Computed values

We ran r2SCAN on the (111) surface of Zr2Ge (I4/mcm) and found that its specific surface energy is 2.03 J/m².
When a (170)-oriented orthorhombic Fe3Pd8 surface (Cmmm) is calculated with r2SCAN, the specific surface energy is 1.92 J/m².